DFT results

[r2SCAN+rVV10] iridium(111) on a chromium tetraboride (001) substrate: work of separation = 5.28 J/m^2, d_min (film–substrate) = 2.14 Å, work function of Ir minus that of CrB4 = 0.794 eV
[r2SCAN+rVV10] Fm-3m PbSe(110) on F-43m InP(110): work of separation = 0.980 J/m^2, d_min (film–substrate) = 2.70 Å, interface dipole potential = -0.565 eV
[r2SCAN+rVV10] Amm2 BaTiO3(100) on P63/mmc InSe(0001): work of separation = 0.338 J/m^2, d_min (film–substrate) = 2.98 Å, interface dipole potential = 0.138 eV
[r2SCAN+rVV10] rubidium hexachlorotellurate (111) on a tetragonal zirconia(101) substrate: work of separation = 0.443 J/m^2, d_min (film–substrate) = 2.81 Å, interface dipole potential = -0.947 eV